Simulation summary

transition-state theory with Eckart tunneling on PW6B95-D3(BJ)//ωB97X-D3(BJ) gives the gas-phase conversion of Ta(NH2)3Cl2 to Ta(NH2)4Cl via protonolysis by NH3 with release of HCl (remark: the same calculation in ωB97M-V missed its lab check on rates) a log₁₀ of the second-order rate constant (cm³ molecule⁻¹ s⁻¹) in the infinite-pressure limit at 100 °C of -20.4, a log₁₀ of the second-order rate constant (cm³ molecule⁻¹ s⁻¹) in the infinite-pressure limit at 200 °C of -18.9, a log₁₀ of the second-order rate constant (cm³ molecule⁻¹ s⁻¹) in the infinite-pressure limit at 300 °C of -17.9 and a log₁₀ of the second-order rate constant (cm³ molecule⁻¹ s⁻¹) in the infinite-pressure limit at 400 °C of -17.2.
r²SCAN gives an O vacancy near the interface of HfO2 on Ga-terminated GaAs(001) (1.1 Å into the amorphous HfO2 from interface 2, the lower cation-terminated (001) face of GaAs against HfO2, at a site bonded to 1 Ga + 2 Hf, Fermi level at the VBM of GaAs, against O2 molecules) (remark: one site in one model; not checked against measurements) a formation energy of the defect with charge q = +1 of 5.17 eV and a formation energy of the defect with charge q = 0 of 5.19 eV.
DD-RSH-CAM gives manganese on the zirconium site (MnZr) in HfZrO4 (P-1) (atomically ordered alloy) (remark: this charge state isn't settled) a minimum Mn–O interatomic distance in charge state +3 of 1.76 angstrom, an off-centre displacement of the Mn atom at charge +3 of 0.59 angstrom, a minimum Mn–O interatomic distance in charge state +1 of 1.84 angstrom, an off-centre displacement of the Mn atom at charge +1 of 0.40 angstrom, a minimum Mn–O interatomic distance in charge state 0 of 1.84 angstrom and an off-centre displacement of the Mn atom at charge 0 of 0.29 angstrom.
PBEsol ΔSCF on r2SCAN+rVV10 geometries gives a V atom (in C6H16O4V; bonded to 4 O, and to O of the surface) of the adsorbed product of the step O-VO(OiPr)2* + H2O → O-V(OH)2(OiPr)2* (earlier: VO(OiPr)3 binds at O-H and loses OiPr as iPrOH) on α-cristobalite SiO2(101) surface with 4.9 single silanol groups per nm² (at a coverage of 0.61/nm²) (remark: its lab check passed, but had no case like this; its calibration, in a metal, may not carry over; the product may have lower forms; less sure, as electrons probably drifted into a level that the hole pulls down; less sure for a transition metal in a compound) a V 2p3/2 core-level binding energy (CLBE, from the surface's pre-adsorption vacuum level, aligned to one measured peak) of 522.98 eV.